Simulation summary

We ran GGA-PBE on InGa2Al3N6 in Cm (+2.4% equibiaxial strain in (010), other strain components zero) (remark: doubtful) and found that its hole effective mass (harmonic mean over directions) is 0.594 m_e.
When AlNbO4 in Cmmm is calculated with GGA-PBE, the vt (polycrystal) is 4.903 km s⁻¹ and the θD from the mean sound velocity is 739.4 K.
We ran GGA-PBEsol on Ti2CoCu in P4/mmm and found that its volume is 13.3 Å³/atom.
We ran GGA-PBEsol on β-trisilicon tetranitride in P63/m (under an applied pressure of 15 GPa) and found that its hole effective mass (harmonic mean over directions) is 0.976 m_e.
We ran AM05 on ReAg in Cmmm and found that its volume is 15.6 Å³/atom.
We ran GGA-PBEsol on HfTi2Nb2N5 in R-3m and found that its E_f is -1.65 eV/atom.
We ran HSE on AlBN2 in P-6m2 and found that its computed smallest valence-to-conduction band gap at the same k-point is 3.671 eV.
We ran GGA-PBEsol on LaYAl2O6 in Imm2 and found that its computed band-gap energy is 4.10 eV.
We ran r²SCAN on ThCr2Si2-type YIr2Si2 (under an applied pressure of 9 GPa) and found that its frequency of the lowest Γ-point optical mode (negative values denote imaginary frequencies) is 116.6 1/cm.
We ran LDA on MnCdSb2S2 in Pm and found that its DOS within ~0.2 eV of EF is 0.485 states/eV per atom, its electron spin polarization in an energy window around EF is -48.86 % and its max. atomic spin moment ms is 1.974 Bohr magnetons.
When ordered LiTa0.5Nb0.5O3 in C2 is calculated with PBE0@PBE, the computed band-gap energy is 6.46 eV.
We ran PBE+U on GdAu3In3 in Pmmn and found that its magnetic moment is 0.00 μ_B/atom.